Computed values

1. pristine Cu(111) against a methylated amorphous SiO<sub>2</sub> model of SiOCH bearing 2.8 Si-CH<sub>3</sub> and 1.4 OH groups per nm², initial uptake of bis(ethylcyclopentadienyl)ruthenium after the inhibitor butanethiol (100 Pa; a layer with a one-molecule gap in each cell wherever it stays), precursor pressure of 10 Pa: transition-state theory on r2SCAN+rVV10 (no better than guessing on published processes) (remark: this method missed its lab check on sticking probabilities; first steps on ideal surfaces, not a film's selectivity; one patch of a glass that a learned potential made; the slab may have a lower form; this approach missed its lab check on selectivity; uptake on Cu(111) may be too high; uptake on SiOCH may be too high) log10 of the relative uptake rate on Cu(111) versus SiOCH at 250 °C -0.7